First-principles data

According to DFT-r2SCAN, the (100) SrPd4Si4 surface (I4/m, tetragonal) has a work function of 3.3 eV.
At the DFT-r2SCAN level, the (001) surface of LaCoAl4 (Pmma) (no spin) shows a work function of 3.0 eV.
According to DFT-r2SCAN, the (111) surface of SmRh (Pm-3m) has a work function of 3.1 eV.
At the RPBE level, the (20-1) surface of Rh3Te4 (C2/m) shows a work function of 4.5 eV.
According to DFT-r2SCAN, the (010) V20Si4C7P surface (Cmm2, orthorhombic) has a work function of 4.7 eV.
According to DFT-r2SCAN, the (10-11) SrAuP surface (P6_3/mmc, hexagonal) has a work function of 2.4 eV.
At the DFT-r2SCAN level, the (110) Sc5Se3 surface (Pnma, orthorhombic) shows a work function of 3.0 eV.
At the DFT-r2SCAN level, the (103) surface of YMn2Si2 (I4/mmm) shows a work function of 3.8 eV.